PET-MAD-S 1.6 (machine-learned potential) predicts that Pb2HfNbO6 [P4mm] (under 9 GPa pressure) has a relative enthalpy ΔH vs. the P4/mmm polymorph of 7.02 meV atom⁻¹. PBE predicts that Ba2ZrSnO6 [P4/mmm] (at 8 GPa, starting from the Amm2 structure) (remark: doubtful: it includes the strain energy of another functional's geometry) has a relative enthalpy ΔH vs. the P4/mmm polymorph of -0.010 meV atom⁻¹. PBE+D4+U predicts that CuTlO2 [P4/mmm] (optimized at 12 GPa from an initial P4mm cell) (remark: doubtful: it includes the strain energy of another functional's geometry) has a relative enthalpy ΔH vs. the P4/mmm polymorph of -1.13 meV atom⁻¹. MACE-MPA-0 (machine-learned potential) gives Pb2ZrTiO6 [I4mm] (under 5 GPa pressure) a relative enthalpy ΔH vs. the P4/mmm polymorph of -31.36 meV atom⁻¹. PBE predicts that NaLaSn2O6 [Fm-3m] (under 12 GPa pressure) has a relative enthalpy ΔH vs. the P4/mmm polymorph of 69.14 meV atom⁻¹.